DFT results

Within MACE-MPA-0 (machine-learned potential), CaSrMn2O6 (P4/mmm) (remark: not the ground state) is found to have a volume per atom of 11 Å³/atom. Ga4B3P7 (Cm, No. 8) was studied in PBE, where its calculated E_g (direct) equals 0.717 eV. Within r2SCAN, ordered Mg0.25Zn0.75Cl2 (Immm, No. 71) is found to have a volume per atom of 21 Å³/atom. CsPt2S3 (cesium platinum sulfide) (R-3m, No. 166) was studied in PBEsol, where its orientationally averaged effective hole mass (harmonic average) equals 1.297 mₑ.